Sr2ScAsS2 (I4/mmm)
functional: r²SCAN, of the electrons alone, at long wavelengths
refraction index: 3.094
n_max − n_min: 0.840

ThNi5 (P6/mmm)
functional: r²SCAN
√⟨v_F²⟩: 3.00 10⁵ m/s
difference in squared plasma frequency (majority spin minus minority spin): 1.3 eV²

MgZrSi (Pnma)
functional: GGA-PBEsol
mass per unit volume: 4.41 g/cm^3
electronic density of states at the Fermi level N(EF): 0.35 per eV per atom

nitric acid monohydrate ((H3O)NO3) (R3)
functional: HSE
calculated smallest direct band-gap energy Eg,dir: 5.92 eV

praseodymium trihydride (PrH3) (I4/mmm)
functional: r²SCAN
formation energy: -0.61 eV atom⁻¹

CsCdScSe3 (Cmcm)
functional: r²SCAN with independent particles and HSE06's gap
high-frequency dielectric constant ε∞ in the independent-particle approximation: 5.60
polarization anisotropy of the absorption onset: 0.30 eV
maximum theoretical power conversion efficiency (PCE) of a solar absorber layer 500 nm thick: 7.9 %
abs. coeff. (589 nm): 0.00 per μm

MgPd4InAl (P4/mmm)
functional: r²SCAN
cell volume per atom: 16.4 Å³/atom

V6OsSi (Pm-3)
functional: r²SCAN
formation energy: -0.43 eV atom⁻¹

Zr3Fe8Sn (P-4m2)
functional: r²SCAN
mass per unit volume: 7.86 g/cm^3
E_compound − E_competing phases: 32 meV atom⁻¹
cohesive energy Ec: 4.99 eV atom⁻¹
electronic density of states at the Fermi level N(EF): 0.38 per eV per atom

CsRb2(BH4)3 (Imm2)
functional: PBE0
formation energy: -0.42 eV atom⁻¹

2H-cadmium iodide
functional: r²SCAN+rVV10
total (electronic + ionic) dielectric constant: 9.8
measured: CdI2 (phase not stated): static permittivity 12.9 (in the basal plane, infrared reflectivity)

lanthanum sesquicarbide (La2C3) (I-43d)
functional: r²SCAN
calculated band gap Eg: 0.00 eV
measured: band gap 0 eV (a metal, no gap)

NaCdAs (Pnma)
functional: r²SCAN+rVV10
largest principal effective mass of holes: 0.84 m0
energy separation to the next band at the valence band maximum: 0.00 eV
minimum energy separation to the next conduction band for states near the CBM: 0.53 eV
minimum splitting between the top two valence bands near the VBM: 0.00 eV
mean effective mass m* of the heavier charge carrier: 0.63 m0

KAgBr2 (P4/mmm)
functional: r²SCAN
cell volume per atom: 29.4 Å³/atom

TaO2(ClO2) (C2)
functional: r²SCAN+rVV10
calculated smallest direct band-gap energy Eg,dir: 2.60 eV

AgInZrS4 (Imma), temperature: 300
functional: Boltzmann equation in PET-MAD, on a structure that the potential relaxed and DFT didn't
MLIP-BTE fraction of phonon thermal conductivity arising from intermode tunneling at 300 K: 20 %
MLIP-BTE ratio of four-phonon to total scattering for heat-conducting modes at T = 300 K: 15 %
phonon mean free path at which the normalized cumulative κL reaches 0.5 (BTE with an MLFF, T = 300 K): 9.7 nm

half-Heusler HfIrSb
functional: r²SCAN
high-frequency relative permittivity: 14.17

Li2SiS3 (Cmc21)
functional: r²SCAN
mass per unit volume: 1.95 g/cm^3
E_compound − E_competing phases: -10 meV atom⁻¹
cohesive energy Ec: 3.99 eV atom⁻¹
measured: density 1.97 g/cm³ (equilibrium orthorhombic, calculated from lattice parameters)

HZO (HfZrO4) (Pc)
functional: GW (G0W0 from r²SCAN)
calculated band gap Eg: 6.04 eV

GaSi3P (Pmn21)
functional: r²SCAN
calculated band gap Eg: 0.98 eV

Cs2KAsCl6 (Fm-3m)
functional: r²SCAN+rVV10
formation energy: -1.78 eV atom⁻¹

CaRh2Si2 (I4/mmm)
functional: phonons alone in r²SCAN, at 300 K
r2SCAN electron mean free path at 300 K: 15.7 nm

Zr2Nb5 (I4/mmm)
functional: GGA-PBEsol
mass per unit volume: 8.17 g/cm^3
electronic density of states at the Fermi level N(EF): 1.53 per eV per atom

Pd2HgZn (I4/mmm)
functional: r²SCAN
magnetic moment per atom: 0.00 μB/atom

LuSbTe (P4/nmm)
functional: GGA-PBEsol
logarithmic average phonon frequency ω_log: 10.7 meV
product λ⟨ω²⟩ of EPC constant and mean square phonon frequency: 54 meV²

NaBa2Mg2Sb2As (P63/mmc)
functional: r²SCAN
magnetic moment per atom: 0.00 μB/atom

K2RhC6Sb2 (P-3m1)
functional: r²SCAN
electrical resistivity at 300 K: 24.7 micro-ohm cm

cesium tetrafluoroborate (CsBF4) (I41/amd)
functional: r²SCAN
formation energy: -3.26 eV atom⁻¹
measured: CsBF4 (Pnma): formation enthalpy -1887.8 kJ/mol (298 K)

LaBi3S6 (Pmc21)
functional: r²SCAN+rVV10
cell volume per atom: 25.1 Å³/atom

K2Cu2PTe (Pmmn)
functional: r²SCAN+rVV10
minimum plasma energy over polarizations: 0.10 eV
integrated solar absorptance A_sol of an optically flat surface: 60 %
−ε′/ε″ (633 nm): 0.00
optical reflectivity at a wavelength of 633 nm: 7 %

PtZnGe (P42/mmc)
functional: GGA-PBEsol
mass per unit volume: 10.79 g/cm^3
electronic density of states at the Fermi level N(EF): 0.40 per eV per atom

Ca2PdAs (Fm-3m)
functional: r²SCAN
cell volume per atom: 22.1 Å³/atom